plasma-free ALD of Co metal on Co(0001) by successive pulses of Co2(CO)8, O2 and NH3, doses: 10 Pa for 2 s then 100 Pa for 10 s then 100 Pa for 10 s, with 5 s purges by a mean-field microkinetic model on optB88-vdW//rev-vdW-DF2 (worse than guessing on published processes) (remark: this model missed its lab check; the model has no sink for the precursor's carbon, so any that stays limits growth; unlimited, CVD-like growth from an endless supply of gas) → net growth per cycle of cobalt at a deposition temperature of 100 °C 95 atoms/nm², net growth per cycle of cobalt at a deposition temperature of 200 °C 46000 atoms/nm²
thermal CoSi ALD with the precursor [Co(acac)2] pulsed before the co-reactant SiH3CH3 on the mixed Co–Si termination of CoSi(100), doses: 10 Pa for 2 s then 100 Pa for 10 s, with 5 s purges, acac: acetylacetonate by a mean-field microkinetic model on optB88-vdW//rev-vdW-DF2 (worse than guessing on published processes) (remark: this model missed its lab check; growth from the precursor alone may be false; the model has no sink for the precursor's carbon, so any that stays limits growth; no growth of CoSi, with solid SiO2 favoured; that may be false, as this functional puts deposition too far uphill) → net growth per cycle of cobalt at a deposition temperature of 300 °C 0.021 atoms/nm², net growth per cycle of silicon at a deposition temperature of 300 °C 0.042 atoms/nm²
thermal ALD of CoSi2 on Co/Si-terminated CoSi2(110) from Co(EtCp)2, then SiH4, doses: 10 Pa for 2 s then 100 Pa for 10 s, with 5 s purges by a mean-field microkinetic model on RPBE//rev-vdW-DF2 (worse than guessing on published processes) (remark: this model missed its lab check; growth from the precursor alone may be false; the model has no sink for the precursor's carbon, so any that stays limits growth; no growth of CoSi2; that may be false, as this functional puts deposition too far uphill) → net growth per cycle of cobalt at a deposition temperature of 200 °C 0.00 atoms/nm², net growth per cycle of silicon at a deposition temperature of 200 °C 0.00 atoms/nm², net growth per cycle of cobalt at a deposition temperature of 300 °C 0.00 atoms/nm², net growth per cycle of silicon at a deposition temperature of 300 °C 0.00 atoms/nm², net growth per cycle of cobalt at a deposition temperature of 400 °C 0.00 atoms/nm², net growth per cycle of silicon at a deposition temperature of 400 °C 0.00 atoms/nm²